amorphous InGaZnO4 (cooled at 270 K/ps), Zn atom (bonded to 4 O at 1.88 to 2.09 Å), defect-free, quenched sample 2 by DFT (r2SCAN) (remark: such values missed their lab check; a learned potential made the glass) → ⁶⁷Zn C_Q -27.7 MHz, electric field gradient asymmetry parameter 0.56